## Hf5TaSiC3 (space group P3m1, trigonal)
HSE12 results
electronic DOS in a window of about ±0.2 eV centered on the Fermi energy: 0.223 states/eV per atom

## Cd2WNbN4 (space group P-6m2, hexagonal), at 10 gigapascals
TPSS results
electronic DOS in a window of about ±0.2 eV centered on the Fermi energy: 0.347 states/eV per atom

## HgSnZnSe3 (space group P3m1, trigonal)
WC results
electronic DOS in a window of about ±0.2 eV centered on the Fermi energy: 0.215 states/eV per atom

## Nb8Ga (space group I4/mmm)
r²SCAN+SOC results
electronic DOS in a window of about ±0.2 eV centered on the Fermi energy: 0.993 states/eV per atom

## Y4Sb3Te (space group Pmm2, orthorhombic)
r²SCAN+rVV10 results
electronic DOS in a window of about ±0.2 eV centered on the Fermi energy: 0.343 states/eV per atom

## Pd6CuAl2 (space group Fmmm, orthorhombic)
HSE12 results
electronic DOS in a window of about ±0.2 eV centered on the Fermi energy: 0.228 states/eV per atom

## Cs2LiMnCl6 (space group Fm-3m, cubic)
LDA results
electronic DOS in a window of about ±0.2 eV centered on the Fermi energy: 0.336 states/eV per atom
spin polarisation in the vicinity of the Fermi level: 100 %
largest atomic spin magnetic moment: 3.585 μ_B

## Y3Rh2PtIn3 (space group P-62m)
LDA results
remark: doubtful
electronic DOS in a window of about ±0.2 eV centered on the Fermi energy: 0.623 states/eV per atom

## NbCo2B4 (space group Immm)
LDA results
electronic DOS in a window of about ±0.2 eV centered on the Fermi energy: 0.303 states/eV per atom

## B19 NbPt, +1.2% shear deformation between [010] and [001]
r2SCAN results
electronic DOS in a window of about ±0.2 eV centered on the Fermi energy: 0.826 states/eV per atom
average v_F: 4.198 10⁵ m/s
strain-induced change in total energy: 0.515 meV/atom
shearing stress (τ): 0.836 GPa

## FeAlSn (space group I4mm, tetragonal), lattice fixed to that of FeAlGe
MS1 results
electronic DOS in a window of about ±0.2 eV centered on the Fermi energy: 0.150 states/eV per atom
average v_F: 6.011 10⁵ m/s
spin polarisation in the vicinity of the Fermi level: 99.96 %
largest atomic spin magnetic moment: 1.126 μ_B

## TaNiCo2 (space group P4/mmm, tetragonal)
AM05 results
electronic DOS in a window of about ±0.2 eV centered on the Fermi energy: 0.796 states/eV per atom
average v_F: 2.153 10⁵ m/s
spin polarisation in the vicinity of the Fermi level: -29.33 %
largest atomic spin magnetic moment: 0.309 μ_B